First-principles data

A Ga atom (bonded to 4 O at 1.84 to 1.89 Å) (the 2nd highest in coupling of 3 such) in amorphous indium gallium oxide with an atomic In:Ga ratio of 1:5 (non-defective cell, melt-quench realization 3) was studied in LAK on r2SCAN geometries (remark: such values missed their lab check; a learned potential made the glass), where its quadrupole coupling C_Q of ⁷¹Ga equals 10.4 MHz.
Within r²SCAN, a Ga atom (with a share of the trapped electrons; neighbours O at 1.85, 1.91 and 1.97 Å; nearest metal Ga at 2.40 Å; 1.56 Å from the defect) at an O vacancy with one H 2.2 Å away (charge -1; as H on metal; the missing O was bonded to 2 Ga and 1 Zn; the metals nearest to the vacant site are Ga at 1.4 Å, Ga at 1.6 Å, Zn at 2.4 Å, Ga at 2.7 Å and Zn at 3.1 Å) in amorphous gallium zinc oxide with an atomic Ga:Zn ratio of 5:1 (remark: such values missed their lab check; a learned potential made the glass; metals trap two of the electrons) is found to have a quadrupole coupling C_Q of ⁷¹Ga of -26.3 MHz and a field-gradient asymmetry η of 0.43.
A Ga atom (bonded to 4 O; 3.30 Å from the defect) at an O vacancy holding one H (charge -1; as H on metal; the missing O was bonded to 2 Ga and 1 Zn; nearest metals Ga at 1.8 Å, Ga at 1.9 Å, Ga at 3.1 Å, Ga at 3.1 Å and Zn at 3.3 Å) in amorphous gallium zinc oxide with an atomic Ga:Zn ratio of 2:1 was studied in HSE06 on r2SCAN geometries (remark: such values missed their lab check; a learned potential made the glass; metals trap two of the electrons), where its quadrupole coupling C_Q of ⁷¹Ga equals 30.4 MHz.
Within LAK on r2SCAN geometries, a Ga atom (bonded to 4 O; 3.12 Å from the defect) at an O vacancy (charge 0; the missing O was bonded to 3 Ga; nearest metals Ga at 1.4 Å, Ga at 1.6 Å, Ga at 2.3 Å, Ga at 3.1 Å and Ga at 3.6 Å) in amorphous Ga2O3 (remark: such values missed their lab check; a learned potential made the glass) is found to have a quadrupole coupling C_Q of ⁷¹Ga of -14.2 MHz.
A Ga atom (bonded to 4 O; 3.36 Å from the defect) at interstitial H (charge -1; as H on metal; nearest metals Ga at 1.5 Å, Ga at 2.5 Å, Ga at 3.0 Å, Ga at 3.1 Å and Ga at 3.3 Å) in amorphous indium gallium oxide with an atomic In:Ga ratio of 1:2 was studied in HSE06 on r2SCAN geometries (remark: such values missed their lab check; a learned potential made the glass; usually not the lowest form at this charge; the sign means little, as η is near 1), where its quadrupole coupling C_Q of ⁷¹Ga equals -12.5 MHz.
Within r2SCAN with semicore states, a Ga atom (bonded to 4 O at 1.81 to 1.89 Å) (the highest in coupling of 4 such) in a-In–Ga–Zn–O with cation ratio In:Ga:Zn = 1:4:1 (non-defective cell, melt-quench realization 3) (remark: such values missed their lab check; a learned potential made the glass) is found to have a quadrupole coupling C_Q of ⁷¹Ga of 25.5 MHz.